DFT-PBE predicts that Ge4NiTm3 (space group P-62c) has a mean atomic volume of 20.3 Å^3/atom.

r²SCAN+U predicts that Ni2O3 (space group Pbcn) has a mean atomic volume of 8.8 Å^3/atom.

DFT-PBE gives CeCuGe2Ir (space group P4/nmm) a magnetization M of 0.00 μ_B/atom.

DFT-r2SCAN predicts that Cl6KOs (space group C2/m) has a mean atomic volume of 29.5 Å^3/atom.